Computed values

formula & symmetry & system & method & result \\
\hline
Ca6ZrS8 & Fm-3m & - & HSE06 & calculated direct band gap 3.08 eV \\
Gd3CuO6 & Ia-3 & - & r2SCAN+U & rigidity modulus 42 GPa; Young's modulus 113 GPa \\
La2Pt4Ga3 & Cmce & - & r2SCAN & net magnetic moment μ 0.0 μB per atom \\
(20-1) Sb5Se surface & Cm & - & r2SCAN & surface energy σ 0.2 J/m2 \\
Sn4TeS3 & Pm & - & r2SCAN with the gap of HSE06, with independent particles & highest principal refractive index n_max (λ → ∞) 3.70; Wemple–DiDomenico oscillator energy 3.0 eV \\
MgZrO3 & R-3 & gap: G0W0 & derived from HSE06, and from the Bethe-Salpeter equation (on r2SCAN's bands, from G0W0's gap), with any spin-orbit correction & lowest bright exciton energy (incl. any SOC shift) 5.95 eV \\
Sc6NbO12 & R-3 & - & r2SCAN & density 4.24 g/cm3; energy above the lowest-energy combination of other phases 72 meV/atom; cohesive energy (E_coh) 6.93 eV atom⁻¹; density of states at the Fermi level 0.43 per eV per atom \\
Zr2Se3 & R-3 & (02-21) surface & r2SCAN & surface energy σ 0.7 J/m2 \\